Computed values

Compound & Symmetry & Method & Theoretical direct gap E_g^dir [eV] & Theoretical fundamental gap including spin–orbit effects [eV] \\
\hline
OsPt2Sb2As2Te2 & Pca2_1 & HSE06 & 0.56 & 0.26 \\